Simulation summary

- TiBe2 (titanium diberyllide) (P6/mmm): DFT-r2SCAN volume 11 Å³ per atom
- strontium hafnium nitride SrHfN2 (P4/nmm): DFT-r2SCAN volume 17 Å³ per atom
- ordered K0.5Na0.5H2N3O9 (P1): r2SCAN+rVV10 volume 11 Å³ per atom
- LiCoC4O4 (P-43m): r2SCAN+rVV10 volume 17 Å³ per atom